Simulation summary

Compound & Symmetry & Functional & V/N [A^3/atom] \\
\hline
PdRh$_{3}$ & I4/mmm, #139 & DFT-PBEsol & 13.7 \\